First-principles data

Calculations on the reaction AlCl2* → AlCl* + Cl* (decomposition of an adsorbed fragment; the group's Cl moves to a surface Si atom that is two bonds from its site, and its Al atom bonds to a surface Si atom that is three or more bonds from its site) at the two atoms of one dimer (Si-AlCl2 and Si-Cl) on otherwise clean Si(001)-2×1 (2.36 nm² cell) with transition-state theory on rev-vdW-DF2//r²SCAN+rVV10 (remark: r2SCAN+rVV10 missed its lab check on barriers; the saddle may be that of another motion; the surface rearranged as it relaxed) yield a lg(k/s⁻¹), intermediate → TS, at 400 °C of 10.5, a lg(k/s⁻¹), intermediate → TS, at 600 °C of 11.0, a lg(k/s⁻¹), intermediate → TS, at 800 °C of 11.4 and a lg(k/s⁻¹), intermediate → TS, at 1000 °C of 11.6.